compound  case  functional  remark  impurity segregation energy with respect to the substitutional position in bulk Cu (negative = attractive) [eV]
Al segregated at the Σ9 (114)[1-10] symmetric tilt grain boundary in fcc Cu  substituting for Cu 3.6 Å from the boundary plane, one solute atom per 1.08 nm²  r2SCAN  this method missed its lab check  -0.01